Simulation summary

TlPu3O9 [P-1] | r2SCAN+U | nearest neighbours (Pu–O) 1.85 Å | nearest neighbours (Tl–O) 2.60 Å
Ba3Ir4Zn2 [C2/m] | r2SCAN meta-GGA | nearest neighbours (Ir–Ir) 2.52 Å | nearest neighbours (Ir–Zn) 2.59 Å | nearest neighbours (Ba–Ir) 2.99 Å
TlPbCo2Br8 [R-3, no. 148] | r2SCAN+U+rVV10 | nearest neighbours (Co–Br) 2.35 Å | nearest neighbours (Pb–Br) 2.93 Å | nearest neighbours (Tl–Br) 3.66 Å
CaAuZn4 [Cmcm, no. 63] | r2SCAN meta-GGA | nearest neighbours (Zn–Zn) 2.52 Å | nearest neighbours (Au–Zn) 2.61 Å | nearest neighbours (Ca–Zn) 3.00 Å
K6H3ClF2 [C2/m, no. 12] | r2SCAN meta-GGA | nearest neighbours (K–H) 2.69 Å | nearest neighbours (K–F) 2.70 Å | nearest neighbours (K–Cl) 2.98 Å
Cs2MgVCl6 [P-3m1, no. 164] | r2SCAN+U+rVV10 | nearest neighbours (Mg–Cl) 2.49 Å | nearest neighbours (V–Cl) 2.49 Å | nearest neighbours (Cs–Cl) 3.59 Å
Rb2CmCl5 [Pnma] | r2SCAN+rVV10 | nearest neighbours (Cm–Cl) 2.72 Å | nearest neighbours (Rb–Cl) 3.22 Å
LiBaPaSe3 [P21/m, no. 11] | r2SCAN+rVV10 | nearest neighbours (Li–Se) 2.50 Å | nearest neighbours (Pa–Se) 2.92 Å | nearest neighbours (Ba–Se) 3.24 Å